Compound; Symmetry; Theory; Remark; Result
thorite (O₄SiTh); -; LDA; -; hole mass (harmonic mean over directions) 1.217 m_e
GeSb2Se4; R3m; r2SCAN; -; hole mass (harmonic mean over directions) 0.153 m_e
Zn3TeO2; Cmc21; PW91; -; hole mass (harmonic mean over directions) 0.808 m_e
AlGa₂N₈Nb₃; Pm; LDA; -; "hole mass (harmonic mean over directions) 1.222 m_e; energy of mixing from Ga3Nb3N8 and Al3Nb3N8 in the P-6 structure -0.070 meV/atom"
BN; P-6m2; MS2; doubtful; hole mass (harmonic mean over directions) 0.941 m_e
Cd₄S₂SeTe; Pm; mBJ; -; hole mass (harmonic mean over directions) 0.423 m_e
F₆KTiTl; P3m1; LAK; doubtful; hole mass (harmonic mean over directions) 2.129 m_e
Al₃As₂BiGa₃Sb₃; Cm; PBE; doubtful: the gap is so narrow that the bands may be inverted; hole mass (harmonic mean over directions) 0.056 m_e